Q: What does HSEsol give for orthorhombic Cr2Ni in #69 (on the lattice of Nb2Ni)?
A: The lowest q = 0 optical phonon frequency ν_opt (minus sign if imaginary) is -161.5 cm-1.

Q: What does DFT-LDA give for stannite Cu2HgSnTe4 (+2.25% shear strain between [110] and [001])?
A: The lowest q = 0 optical phonon frequency ν_opt (minus sign if imaginary) is 39.43 cm-1.

Task: estimate the AM05 result for pyrochlore-type Sc2Si2O7 (at 8 GPa).
Answer: lowest q = 0 optical phonon frequency ν_opt (minus sign if imaginary) 55.10 cm-1

Q: What does r2SCAN meta-GGA give for tetragonal Fr2BaCl4 in #139?
A: The lowest q = 0 optical phonon frequency ν_opt (minus sign if imaginary) is -32.04 cm-1.

Task: estimate the rVV10 result for monoclinic CaClI in #12 (-3% uniaxial strain along [001]).
Answer: lowest q = 0 optical phonon frequency ν_opt (minus sign if imaginary) 42.19 cm-1

Task: estimate the PBEsol+D3(BJ)-ATM result for KTaF6 in Fm-3m (on the lattice of RbTaF6).
Answer: lowest q = 0 optical phonon frequency ν_opt (minus sign if imaginary) 42.15 cm-1, average electronic part of the relative permittivity 1.676, static refractive index n(0) averaged over directions 1.295 and Δn (n_e − n_o) 0.000

Task: estimate the r2SCAN meta-GGA result for cubic ZrRu2Si in #225 (at 3 GPa).
Answer: lowest q = 0 optical phonon frequency ν_opt (minus sign if imaginary) 225.7 cm-1, average κ_L at room temperature 17.59 W/mK and isotopically pure lattice thermal conductivity κ_pure at room temperature, averaged over x, y and z 20.07 W/mK

Task: estimate the DFT (PBEsol) result for ZrHfZn4 in F-43m.
Answer: lowest q = 0 optical phonon frequency ν_opt (minus sign if imaginary) 102.3 cm-1

Task: estimate the r2SCAN meta-GGA result for tetragonal BaAg2Sn2 in #139.
Answer: lowest q = 0 optical phonon frequency ν_opt (minus sign if imaginary) 16.64 cm-1

Q: What does r2SCAN meta-GGA give for trigonal Ga2AlAsSb2 in #156 (+2.25% uniaxial strain along [0001], other dimensions held)?
A: The lowest q = 0 optical phonon frequency ν_opt (minus sign if imaginary) is 48.94 cm-1.

Task: estimate the rev-vdW-DF2 result for trigonal ScLaPt2Al2 in #164.
Answer: lowest q = 0 optical phonon frequency ν_opt (minus sign if imaginary) 66.89 cm-1

Q: What does DFT (PBEsol) give for trigonal InGa3PSb3 in #156 (+1% uniaxial strain along [0001])?
A: The lowest q = 0 optical phonon frequency ν_opt (minus sign if imaginary) is 29.51 cm-1.